Calculated properties

[CCSD(T)//PBE0-D3(BJ)] gas-phase reaction PH2(tBu) → PH + isobutane (remark: not checked against measurements): reaction enthalpy at 298 K = 189.4 kJ/mol
[r²SCAN-D4//PBE0-D3(BJ)] gas-phase reaction BH2(NHMe) → BH3 + HN=CH2 (remark: not checked against measurements): reaction enthalpy at 298 K = 277.8 kJ/mol
[ωB97M-V//PBE0-D3(BJ)] the gas-phase reaction Ta((CH3)3CN)(N(CH3)2)3 → Ta(CH3C(CH3)N)(N(CH3)2)3 + CH3 (remark: not checked against measurements): reaction enthalpy at 298 K = 309.2 kJ/mol
[PW6B95-D3(BJ)//ωB97X-D3(BJ)] silyl-transfer reaction Al(C₂H₅)₃ + Si₂H₆ → Al(C₂H₅)₂(SiH₃) + SiH₃CH₂CH₃ in the gas phase (remark: not checked against measurements): reaction enthalpy at 298 K = -8.4 kJ/mol